Calculated properties

r2SCAN0 predicts that cubic Hf₃ZrIr₄As₄ (space group P4̄3m) has an E_mix (ref. ZrIrAs and HfIrAs, both F4̄3m) of -0.727 meV atom⁻¹.